{"compound": "a-In–Ga–Zn–O with cation ratio In:Ga:Zn = 5:1:6", "system": "O atom (bonded to 4 In; 3.37 Å from the defect) at an O vacancy with one H 3.2 Å away (charge -1; as H on metal; the missing O was bonded to 1 In, 1 Ga and 1 Zn; the metals nearest to the vacant site are In at 1.7 Å, In at 2.0 Å, In at 2.3 Å, Zn at 2.3 Å and Zn at 3.7 Å)", "method": "LAK on r2SCAN geometries", "remark": "such values missed their lab check; a learned potential made the glass; the structure isn't a minimum in HSE06; metals trap two of the electrons, and in HSE06 such forms are almost never as stable as charge +1", "nuclear quadrupole coupling constant C_Q of ¹⁷O [MHz]": 1.94}
{"compound": "a-In–Ga–Zn–O with cation ratio In:Ga:Zn = 1:3:6", "system": "O atom (bonded to 1 Ga and 2 Zn; 2.72 Å from the defect) at interstitial H (charge -1; as H on metal; nearest metals Zn at 1.6 Å, Zn at 1.8 Å, Ga at 2.5 Å, Zn at 3.1 Å and Zn at 3.3 Å)", "method": "LAK on r2SCAN geometries", "remark": "such values missed their lab check; a learned potential made the glass; usually not the lowest form at this charge", "nuclear quadrupole coupling constant C_Q of ¹⁷O [MHz]": 4.96}
{"compound": "amorphous InGaZnO4 of low density (5.53 g/cm³)", "system": "O atom (bonded to 3 In; 2.63 Å from the defect) at an O vacancy with one H 2.7 Å away (charge -1; as H on metal; the missing O was bonded to 2 In and 1 Zn; the metals nearest to the vacant site are Zn at 1.7 Å, In at 1.7 Å, In at 2.3 Å, Zn at 3.2 Å and In at 3.3 Å)", "method": "HSE06 on r2SCAN geometries", "remark": "such values missed their lab check; a learned potential made the glass; metals trap two of the electrons, and in HSE06 such forms are almost never as stable as charge +1; the sign means little, as η is near 1", "nuclear quadrupole coupling constant C_Q of ¹⁷O [MHz]": 3.63}
{"compound": "amorphous In-Zn oxide (In:Zn = 1:2)", "system": "O atom (bonded to 1 In and 3 Zn; 3.22 Å from the defect) at an O vacancy holding one H (charge +1; as H on metal; the missing O was bonded to 4 Zn; nearest metals Zn at 1.8 Å, Zn at 1.8 Å, Zn at 2.0 Å, Zn at 2.4 Å and Zn at 3.1 Å)", "method": "r2SCAN meta-GGA", "remark": "such values missed their lab check; a learned potential made the glass", "nuclear quadrupole coupling constant C_Q of ¹⁷O [MHz]": 3.38, "quadrupolar asymmetry parameter η_Q": 0.30}
{"compound": "amorphous ternary oxide containing indium and gallium in a mole ratio of 2 to 1", "system": "O atom (bonded to 1 In and 2 Ga; 2.70 Å from the defect) at an O vacancy holding two H (charge 0; as two H on metals; the missing O was bonded to 2 In and 2 Ga; nearest metals In at 1.9 Å, Ga at 2.1 Å, In at 2.1 Å, Ga at 2.9 Å and Ga at 3.4 Å)", "method": "HSE06 on r2SCAN geometries", "remark": "such values missed their lab check; a learned potential made the glass; includes a lasting rearrangement of the glass", "nuclear quadrupole coupling constant C_Q of ¹⁷O [MHz]": -4.74}
{"compound": "amorphous In-Ga-Zn oxide (In:Ga:Zn = 3:2:1)", "system": "O atom (bonded to 1 In and 2 Ga at 1.86 to 2.09 Å), defect-free, quenched sample 5", "method": "r2SCAN meta-GGA", "remark": "such values missed their lab check; a learned potential made the glass", "nuclear quadrupole coupling constant C_Q of ¹⁷O [MHz]": 4.81, "quadrupolar asymmetry parameter η_Q": 0.58}
{"compound": "amorphous ternary oxide containing indium and zinc in a mole ratio of 5 to 1", "system": "O atom (bonded to 4 In at 2.15 to 2.20 Å), defect-free, quenched sample 4", "method": "r2SCAN meta-GGA", "remark": "such values missed their lab check; a learned potential made the glass", "nuclear quadrupole coupling constant C_Q of ¹⁷O [MHz]": 1.73, "quadrupolar asymmetry parameter η_Q": 0.32}
{"compound": "a-In–Ga–Zn–O with cation ratio In:Ga:Zn = 1:4:1", "system": "O atom (bonded to 2 In and 1 Ga; 3.24 Å from the defect) at an O vacancy with one H 2.0 Å away (charge -1; as H on metal; the missing O was bonded to 1 In and 2 Ga; the metals nearest to the vacant site are Ga at 1.5 Å, In at 1.6 Å, Ga at 2.3 Å, Ga at 3.3 Å and Zn at 3.6 Å)", "method": "r2SCAN meta-GGA", "remark": "such values missed their lab check; a learned potential made the glass; metals trap two of the electrons, and in HSE06 such forms are almost never as stable as charge +1", "nuclear quadrupole coupling constant C_Q of ¹⁷O [MHz]": 5.55, "quadrupolar asymmetry parameter η_Q": 0.27}
{"compound": "amorphous ternary oxide containing gallium and zinc in a mole ratio of 1 to 1", "system": "O atom (bonded to 4 Zn; 3.06 Å from the defect) at interstitial H (charge +1; as a hydroxyl; nearest metals Zn at 2.2 Å, Ga at 2.3 Å, Zn at 2.4 Å, Zn at 2.6 Å and Ga at 2.6 Å)", "method": "r2SCAN meta-GGA", "remark": "such values missed their lab check; a learned potential made the glass", "nuclear quadrupole coupling constant C_Q of ¹⁷O [MHz]": 1.81, "quadrupolar asymmetry parameter η_Q": 0.48}
{"compound": "a-In–Ga–Zn–O with cation ratio In:Ga:Zn = 1:2:1", "system": "O atom (bonded to 2 In and 2 Ga; to 1 In and 2 Ga without the defect; 3.38 Å from the defect) at an O vacancy (charge +2; the missing O was bonded to 1 In, 1 Ga and 1 Zn; nearest metals Ga at 1.9 Å, Zn at 2.1 Å, In at 3.0 Å, In at 3.1 Å and In at 3.4 Å)", "method": "HSE06 on r2SCAN geometries", "remark": "such values missed their lab check; a learned potential made the glass; the structure isn't a minimum in HSE06; includes a lasting rearrangement of the glass", "nuclear quadrupole coupling constant C_Q of ¹⁷O [MHz]": 3.22}
{"compound": "amorphous ternary oxide containing indium and gallium in a mole ratio of 1 to 2", "system": "O atom (bonded to 1 In and 2 Ga; 2.23 Å from the defect) at an O vacancy with one H 2.7 Å away (charge -1; as H on metal; the missing O was bonded to 1 In and 2 Ga; the metals nearest to the vacant site are Ga at 0.8 Å, In at 2.3 Å, Ga at 2.8 Å, Ga at 3.2 Å and Ga at 3.5 Å)", "method": "r2SCAN meta-GGA", "remark": "such values missed their lab check; a learned potential made the glass; metals trap two of the electrons, and in HSE06 such forms are almost never as stable as charge +1", "nuclear quadrupole coupling constant C_Q of ¹⁷O [MHz]": 5.56, "quadrupolar asymmetry parameter η_Q": 0.39}
{"compound": "a-In–Ga–Zn–O with cation ratio In:Ga:Zn = 10:1:1", "system": "O atom (neighbours In at 2.12 Å (which has 5 O), In at 2.12 Å (4 O), In at 2.16 Å (5 O); 2.52 Å from the defect) at an O vacancy holding one H (charge +1; as H on metal; the missing O was bonded to 4 In; nearest metals In at 2.1 Å, In at 2.1 Å, In at 2.5 Å, In at 2.9 Å and Zn at 3.7 Å)", "method": "LAK on r2SCAN geometries", "remark": "such values missed their lab check; a learned potential made the glass", "nuclear quadrupole coupling constant C_Q of ¹⁷O [MHz]": 4.72, "quadrupolar asymmetry parameter η_Q": 0.46}
{"compound": "a-In–Ga–Zn–O with cation ratio In:Ga:Zn = 2:3:1", "system": "O atom (bonded to 1 In and 2 Ga; 3.31 Å from the defect) (the lower in coupling of 2 such) at interstitial H (charge -1; as a hydroxyl; nearest metals Ga at 2.4 Å, Ga at 2.5 Å, In at 2.6 Å, Ga at 2.8 Å and In at 3.2 Å)", "method": "r2SCAN meta-GGA", "remark": "such values missed their lab check; a learned potential made the glass; the structure isn't a minimum in HSE06; metals trap two of the electrons, and in HSE06 such forms are almost never as stable as charge +1", "nuclear quadrupole coupling constant C_Q of ¹⁷O [MHz]": 5.11, "quadrupolar asymmetry parameter η_Q": 0.56}
{"compound": "amorphous In-Ga-Zn oxide (In:Ga:Zn = 2:1:2)", "system": "O atom (neighbours Ga at 1.87 Å (which has 4 O), In at 2.08 Å (5 O), In at 2.19 Å (6 O); 3.76 Å from the defect) at an O vacancy (charge 0; the missing O was bonded to 2 In, 1 Ga and 1 Zn; nearest metals Zn at 1.5 Å, Ga at 1.6 Å, In at 2.7 Å, In at 2.7 Å and Zn at 3.2 Å)", "method": "HSE06 on r2SCAN geometries", "remark": "such values missed their lab check; a learned potential made the glass", "nuclear quadrupole coupling constant C_Q of ¹⁷O [MHz]": 4.03, "quadrupolar asymmetry parameter η_Q": 0.32}
{"compound": "amorphous ternary oxide containing indium and gallium in a mole ratio of 3 to 1", "system": "O atom (bonded to 3 In and 1 Ga at 2.07 to 2.51 Å), defect-free, quenched sample 8", "method": "HSE06 on r2SCAN geometries", "remark": "such values missed their lab check; a learned potential made the glass", "nuclear quadrupole coupling constant C_Q of ¹⁷O [MHz]": 3.01}
{"compound": "amorphous ternary oxide containing gallium and zinc in a mole ratio of 5 to 1", "system": "O atom (bonded to 3 Ga and 1 Zn; 3.43 Å from the defect) at interstitial H (charge +1; as a hydroxyl; nearest metals Ga at 2.3 Å, Zn at 2.4 Å, Zn at 2.8 Å, Ga at 3.0 Å and Ga at 3.3 Å)", "method": "LAK on r2SCAN geometries", "remark": "such values missed their lab check; a learned potential made the glass", "nuclear quadrupole coupling constant C_Q of ¹⁷O [MHz]": 3.66}